DFT results

Within r2SCAN molecular dynamics, the recoil ejection of F from the surface of F/W(110) at a coverage of 14.2 atoms/nm² (kick along the outward normal to the F atom, which has 2 F-W bonds to the surface and is outermost, 0.85 nm² cell at 0 K, one trajectory after a recoil of 5.66 eV) is found to have a local moment μ_F (within atomic spheres, t = 7.38 fs) of 0.00 Bohr magnetons, a local moment μ_F (within atomic spheres, t = 16.2 fs) of 0.00 Bohr magnetons, a local moment μ_F (within atomic spheres, t = 25.38 fs) of 0.00 Bohr magnetons, a local moment μ_F (within atomic spheres, t = 39.2 fs) of 0.43 Bohr magnetons and a local moment μ_F (within atomic spheres, t = 55.61 fs) of 0.50 Bohr magnetons. Within r2SCAN molecular dynamics, the recoil ejection of F from the surface of fluorinated bixbyite In2O3(111) with 3.4 bridging F per nm² (kick along the outward normal to the F atom, which has 2 F-In bonds to the surface and is outermost, 1.78 nm² cell at 0 K, one trajectory after a recoil of 5.29 eV) (remark: the fragment may still share charge with the slab where its flight was stopped) is found to have a local moment μ_F (within atomic spheres, t = 7.51 fs) of 0.00 Bohr magnetons, a local moment μ_F (within atomic spheres, t = 15.91 fs) of 0.00 Bohr magnetons, a local moment μ_F (within atomic spheres, t = 24.12 fs) of 0.00 Bohr magnetons, a local moment μ_F (within atomic spheres, t = 35.95 fs) of 0.25 Bohr magnetons, a local moment μ_F (within atomic spheres, t = 50 fs) of 0.40 Bohr magnetons and a local moment μ_F (within atomic spheres, t = 63.13 fs) of 0.46 Bohr magnetons. Within r2SCAN molecular dynamics, the recoil ejection of F from the surface of initially bare diamond(100), with symmetric dimers (2×1), then modified (added F: 4.0 per nm²) (kick along the outward normal to the F atom, which has 1 F-C bond to the surface and is outermost, 1.01 nm² cell at 0 K, one trajectory after a recoil of 5.59 eV) is found to have a local moment μ_F (within atomic spheres, t = 7.6 fs) of 0.00 Bohr magnetons, a local moment μ_F (within atomic spheres, t = 17.61 fs) of 0.00 Bohr magnetons, a local moment μ_F (within atomic spheres, t = 31.84 fs) of 0.47 Bohr magnetons and a local moment μ_F (within atomic spheres, t = 50.04 fs) of 0.57 Bohr magnetons. Within r2SCAN molecular dynamics, the recoil ejection of F from the surface of fluorinated monoclinic ZrO2(-111), with 18.0 F per nm² (kick along the outward normal to the F atom, which has 2 F-Zr bonds to the surface and lies 0.86 Å below the highest atom, 1.33 nm² cell at 0 K, one trajectory after a recoil of 8.146 eV) is found to have a local moment μ_F (within atomic spheres, t = 65.6 fs) of 0.50 Bohr magnetons.